{"compound": "orthorhombic Rb₂OsI₂Br₄", "space_group": "Fmmm", "method": "r2SCAN+rVV10", "principal component of the electric field gradient at the osmium site [×10²¹ V/m²]": 32.5, "electric field gradient asymmetry η at the osmium nucleus": 0.09}
{"compound": "a-Al₀.₈Ga₀.₂O₁.₅ on a 4H-SiC substrate", "method": "r2SCAN", "remark": "a learned potential made the glass", "mass density of the insulator [g/cc]": 3.468, "insulator's high-frequency relative permittivity ε_∞": 2.853}
{"compound": "tetragonal In₁₂GaSn₃", "space_group": "P4/mmm", "method": "r2SCAN", "energy above hull (E_hull) [meV atom⁻¹]": 74}
{"compound": "orthorhombic La₄AuZn", "space_group": "Pnma", "system": "197Au Mössbauer spectrum", "method": "r2SCAN", "Au Mössbauer ΔE_Q [mm/s]": -2.51, "principal component of the electric field gradient at the gold site [×10²¹ V/m²]": -23.6, "electric field gradient asymmetry η at the gold nucleus": 0.15}